According to r2SCAN, monoclinic Ac2GdLaO6 in No. 12 has a density of 8.31 g/cm³, an energy above competing phases of 34 meV/atom and a cohesive energy of 6.82 eV/atom.